Calculated properties

When trigonal Sc$_2$Rh$_3$Sn (P$\bar{3}$m1, trigonal) is calculated with r²SCAN, the reflectivity at 450 nm is 35 %, the reflectivity at 550 nm is 43 %, the reflectivity at 633 nm is 47 % and the reflectivity at 650 nm is 47 %.